Au12 C21 Si2 Ti28 [P1, No. 1], (001) surface plane; the study of adsorption in HSE06 (starting from r2SCAN's structures) (remark: on one of two sides that nearly tie); Cl adsorption energy (HSE06) -1.17 eV